Computed values

formula	symmetry	system	method	calculated band gap [eV]	measured
Zn2SeTe	R3m	-	DFT (PBEsol)	0.49	ZnSe0.5Te0.5 (alloy, F-43m): band gap = 2.3 eV
Nb2Hf2ZrN5	Imm2	on the lattice of ZrRu2Nb2N5	DFT (PBE)	0.00	-
Na3CuCl4	P-43m	-	HSEsol	3.55	-
MgCd2ZnTe4	Cm	+1% uniaxial strain along [001]	HSE06@PBE	1.70	-
coesite (SiO2)	C2/c	-4.5% biaxial strain in the (001) plane	HSE06@PBE	7.86	unstrained SiO2 (amorphous, fused silica): band gap = 8.9 eV
Sc2AlN3	P-3m1	-	hybrid DFT (HSE06)	1.49	-
AlRe2Y2Sb	Amm2	on the lattice of Y2Mn2AlSb	DFT (r2SCAN)	0.00	-
Hf3Si3N8	R3	-	B3LYP	4.43	-
Na3BiSe3	P213	-	HSE06@PBE	2.53	-
cubic TiSrO3	Pm-3m	+1% uniaxial strain along [110]	GW (G₀W₀@PBE)	3.27	unstrained TiSrO3 (cubic perovskite, Pm-3m): band gap = 3.2 eV
TiNbSi4	C2/m	+0.75% biaxial strain in the (001) plane	DFT (PBE)	0.00	-
Ga2InSb2As	P3m1	+1% biaxial strain in the (11-20) plane	SCAN	0.00	-
VNbTi2O8	Cm	+2% biaxial strain in the (001) plane	DFT (PBEsol)	0.00	-
Sn2AuPd	P-3m1	+1% uniaxial strain along [0001]	LAK	0.00	-
Al3Zr4C6	P63/mmc	at 10 GPa	DFT (r2SCAN)	0.00	-
Na6CTe	P-6m2	-	AM05	0.00	-